CoNiB₂ (space group P2₁/m) by PBEsol → formation energy -0.39 eV atom⁻¹
GaInS₂ (space group R3m) by r²SCAN+D3(BJ) (remark: doubtful: it includes the strain energy of another functional's geometry) → formation energy -0.75 eV atom⁻¹
LiCsSe₂ (space group P6₃/mmc) by PBEsol → formation energy -0.68 eV atom⁻¹
TiAl (space group P-6m2) by PET-OMat-S (machine-learned potential) → formation energy -0.26 eV atom⁻¹; vs measured: TiAl (L10 (γ), P4/mmm): formation enthalpy = -75.3 kJ/mol (298 K)
HfSnSe₄ (space group Cmmm) by PBEsol (remark: doubtful: it includes the strain energy of another functional's geometry) → formation energy -0.66 eV atom⁻¹
AlGa3Sb4 (space group Cm) by r²SCAN+D3(BJ) (remark: doubtful: it includes the strain energy of another functional's geometry) → formation energy -0.19 eV atom⁻¹
Co₅O₈ (space group F-43m) by LDA (remark: doubtful: it includes the strain energy of another functional's geometry) → formation energy -1.35 eV atom⁻¹
VInO₄ (space group Cmmm) by PBE → formation energy -1.86 eV atom⁻¹
In₂NP (space group P-6m2) by LDA → formation energy 0.64 eV atom⁻¹
NbTa₂HfC₄ (space group P2/m) by PET-OMAD-S (machine-learned potential) → formation energy -0.79 eV atom⁻¹
BiK₄SbO₅ (space group Amm2) by MACE-MPA-0 (machine-learned potential) → formation energy -1.46 eV atom⁻¹
GaIn3N4 (space group P-43m) by LDA → formation energy -0.32 eV atom⁻¹
PdNi (space group R-3m) by PW91 (remark: doubtful: it includes the strain energy of another functional's geometry) → formation energy 0.11 eV atom⁻¹
Pb2ZrTiO6 (space group R3m) by PBE → formation energy -2.41 eV atom⁻¹
K3SbS4 (space group I-43m) by LDA (remark: doubtful: it includes the strain energy of another functional's geometry) → formation energy -1.03 eV atom⁻¹
B₄N₃Sb (space group Imm2) by PET-OMAD-S (machine-learned potential) (remark: doubtful: it includes the strain energy of another functional's geometry) → formation energy 0.11 eV atom⁻¹